DFT results

Within LAK on r2SCAN geometries, an O atom (bonded to 1 In, 2 Ga and 1 Zn at 1.89 to 2.14 Å) in amorphous phase of In-Ga-Zn-O with 3:2:1 cation stoichiometry (quenched structure 5, no defects) (remark: such values missed their lab check; a learned potential made the glass) is found to have an electric quadrupole coupling constant C_Q of the O-17 nucleus of 2.71 MHz.
Substitutional Rh on the Ga site (Rh_{Ga}) in monoclinic gallia (gallium site having 6 oxygen neighbours, mean distance 2.00 Å, excess of spin-up over spin-down worth 1 μB at charge +1 and 0 μB at charge 0) was studied in r²SCAN (remark: such barriers missed their lab check, and real ones can be far lower), where its ΔE_b for electron capture, q = +1 (classical, from potential energy curves along the configuration coordinate) equals 0.64 eV and its electron capture barrier from Marcus theory (initial charge state +1) equals 0.68 eV.
Substitutional Re on the Ti site (Re_{Ti}) in rutile titania (space group P4_2/mnm, No. 136) (μ_tot(q = +3) = 0 μB, μ_tot(q = +2) = 1 μB) was studied in DD-r2SCAN (remark: depends on the cell's size; such values missed their lab check), where its E_em^vert (e⁻ capture, initial q = +3) equals 0.62 eV and its vertical defect-to-conduction-band transition energy, initial charge +2 equals 2.57 eV.
An O atom (bonded to 2 Ga and 1 Zn; 2.74 Å from the defect) at an O vacancy (charge 0; the missing O was bonded to 2 Ga and 1 Zn; nearest metals Ga at 1.4 Å, Ga at 1.7 Å, Zn at 2.3 Å, Ga at 3.1 Å and Ga at 3.1 Å) in amorphous GaZnO_x (Ga/Zn = 2/1) was studied in r²SCAN (remark: not checked against measurements; a learned potential made the glass; with the core hole its sign may differ), where its initial-state O 1s core-level shift (CLS) from the mean O binding energy in the defect-free film equals 0.42 eV and its O 1s BE shift (initial state only, same atom, defective minus pristine) equals 0.08 eV.